Computed values

Au4Ca2LaSr(01-12) (R-3m), terminated by a half-occupied layer of Ca, with 2 Au beneath / r²SCAN / scalar surface stress ½ Tr f (positive if tensile) 0.5 N/m
HgMg3S4 (P-43m), interstitial S, in the growth that favours it most / r2SCAN with HSE06 band edges (remark: further charges may be stable) / formation energy (E_F = E_g/2) 1.45 eV
layered perovskite IrO4Sr2, neutral O vacancy, site 16f at 0.2 0.45 0.12, O-rich / r²SCAN / formation enthalpy 3.19 eV
PuCl3 (P63/m), (10-10) surface, ending in Cl over Cl and Pu / r²SCAN / shift of the outer Cl atoms toward the vacuum, relative to the slab midplane 0.02 angstrom
BaO12Sr2Y6(10-10) (P-6), terminated by 2 O, with BaY2 beneath, from the bulk band edges / r²SCAN / EA 2.75 eV
Rh3Se8 (R-3) / r²SCAN / Se–Se nearest-neighbor distance 2.41 angstrom / shortest Rh–Se bond length 2.50 angstrom
GeSSe (P21/c), Dy dopant on a Ge site / HSE06 (remark: further charges may be stable; 4f levels left out) / (3+/+) CTL above the VBM 0.08 eV / (3+/+) CTL below the CBM 2.53 eV / (+/-) CTL above the VBM 1.01 eV / (+/-) CTL below the CBM 1.60 eV
Mo3S4 (R-3), dilute Bi solute / r²SCAN (remark: it replaces S; with a chemical potential of -1.47 eV for the replaced atom) / E_sol relative to the pure solute element 0.57 eV
TiNb4S8 (P63/mmc), (10-10) surface, ending in half a plane of Nb over 2 S, 2 S, TiNb2, 2 S, 2 S, 2 Nb and 2 S / r²SCAN / specific surface energy 1.13 J m⁻²
Mg2Cd2TeSe3 (C2), Li on Cd's site / r2SCAN+rVV10 with HSE06 band edges (remark: further charges may be stable) / acceptor ionization energy (0/-) 0.77 eV / (0/-) CTL below the CBM 1.61 eV
Na2O7W2(010) (Cmc21), Na-terminated, with O beneath, from the bulk band edges / r²SCAN / VBM depth below vacuum 6.68 eV
CdHgTe2(100) (P-4m2), terminated by a half-occupied layer of HgTe, with CdTe beneath, from the bulk band edges / r2SCAN+rVV10 / EA 5.01 eV